Simulation summary

| compound | symmetry | system | method | result |
|---|---|---|---|---|
| WC-type niobium nitride | #187 | at p = 4.5 GPa | DFT (r2SCAN) | density of states within about 0.2 eV of the Fermi energy 0.086 states/eV per atom |
| NbRu₂ | #139 | with the lattice vectors of MoRu₂ | DFT (r2SCAN) | density of states within about 0.2 eV of the Fermi energy 0.820 states/eV per atom; mean Fermi velocity ⟨vF⟩ 4.362 10⁵ m/s; directionally averaged bare plasma frequency 6.166 eV; basal-plane Drude plasma energy ħω_p 7.026 eV; intraband plasma frequency ωp (E ∥ c) 3.914 eV; ρ × λ (directional average) 7.224 10⁻¹⁶ Ω m² |
| ScC2 | P6/mmm | on the lattice of ScB2 | SCAN | density of states within about 0.2 eV of the Fermi energy 0.458 states/eV per atom; mean Fermi velocity ⟨vF⟩ 6.331 10⁵ m/s |
| half-Heusler TiNiSb | - | - | rSCAN | density of states within about 0.2 eV of the Fermi energy 0.985 states/eV per atom; mean Fermi velocity ⟨vF⟩ 2.659 10⁵ m/s |